Within HSE06 on r2SCAN geometries, an O atom (bonded to 1 In and 2 Ga; to 1 In and 3 Ga without the defect; 3.92 Å from the defect) at an O vacancy with one H 2.6 Å away (charge -1; as H on metal; the missing O was bonded to 2 In and 1 Ga; the metals nearest to the vacant site are In at 1.4 Å, In at 1.9 Å, Ga at 2.2 Å, In at 3.4 Å and In at 3.4 Å) in amorphous In-Ga-O with In:Ga = 2:1 (remark: such values missed their lab check; a learned potential made the glass; metals trap two of the electrons, and in HSE06 such forms are almost never as stable as charge +1; the sign means little, as η is near 1) is found to have a C_Q(¹⁷O) of -3.30 MHz.

Within HSE06 ΔSCF on r2SCAN geometries, a Ga atom (neighbours O at 1.87, 1.91, 1.98 and 2.00 Å; H at 1.68 Å; nearest metal Ga at 2.88 Å; 1.68 Å from the defect) at an O vacancy holding one H (charge +1; as H on metal; the missing O was bonded to 2 Ga and 1 Zn; nearest metals Ga at 1.7 Å, Zn at 1.8 Å, Ga at 3.0 Å, Zn at 3.3 Å and Ga at 3.5 Å) in amorphous Ga-Zn-O with Ga:Zn = 2:1 (remark: not checked against measurements; a learned potential made the glass; without the cell's charged background, about 0.2 eV higher per unit of positive charge) is found to have a Ga 2p core-level binding energy shift relative to the Ga average in the defect-free film of 0.09 eV.

The reaction Se-Se + HCl → Se-Cl + H-Se of one molecule with one Se-Se bond in vitreous As2Se3 (chosen typical bond 2.35 Å, attacked Se 1×Se + 1×As, leaving Se 1×Se + 1×As at 103° to the bond) was studied in r2SCAN+rVV10 (remark: this method missed its lab check on reaction energies; a learned potential made the glass), where its energy of reaction from the separated gas molecule and glass, negative when energetically favored equals 1.05 eV.

An O vacancy with one H 2.1 Å away (charge 0; as H on metal; the missing O was bonded to 2 In, 1 Ga and 1 Zn; the metals nearest to the vacant site are In at 1.7 Å, In at 1.8 Å, Ga at 2.5 Å, Zn at 2.6 Å and Zn at 3.2 Å) in amorphous multicomponent oxide with In, Ga and Zn cations in a mole ratio of 2:1:3 was studied in DFT-r2SCAN (remark: not checked against measurements; a learned potential made the glass; this form is never the stable one in HSE06), where its standard deviation of the full EPR spectrum due to In, Ga and H hyperfine splittings equals 264.2 mT, its RMS field spread σB of the whole In, Ga and H EPR hyperfine pattern about its center of gravity (largest single-nucleus contribution excluded) equals 145.6 mT and its spin participation ratio (as a fraction of a cell of about 160 atoms) equals 0.061.